Computed values

## C15 Mg₂La (Fd3̄m), Cd replacing Mg, 1 out of 16
DFT (PBEsol) results
substitution energy: -0.54 eV

## Zr₂Rh (I4/mcm), Au replacing Rh, 1 out of 8
DFT (LDA) results
remark: doubtful: it includes the strain energy of another functional's geometry
substitution energy: 0.28 eV

## ordered LuTa₀.₅Nb₀.₅O₄ (P2), neutral O-site vacancy (site 1 of 4), 24-atom simulation cell
HSE06@PBE results
calculated widest band gap in the vicinity of the Fermi level: 3.131 eV
calculated energy gap between occupied and unoccupied states: 1.976 eV

## L21 FeCo₂Si(110), 5.9 Å thin film
DFT (PBEsol) results
work function Φ: 4.94 eV

## Zn2Cd2S3Se (Amm2)
MACE-MPA-0 (machine-learned potential) results
cell volume per atom: 23.9 Å³ per atom

## FeTi (Pm-3m)
DFT (PBEsol) results
K_0: 211 GPa

## Ge₂N₂O (Cmc2₁), neutral Li interstitial defect, 30-atom supercell, elemental reference states
DFT (PBE) results
formation enthalpy: -0.82 eV

## ordered Sn₀.₂₅Ge₀.₃₇₅Si₀.₃₇₅ (P1), neutral Si-site vacancy (site 1 of 3), 32-atom supercell, elemental reference states
DFT (PBEsol) results
remark: doubtful: it includes the strain energy of another functional's geometry
formation enthalpy: 1.32 eV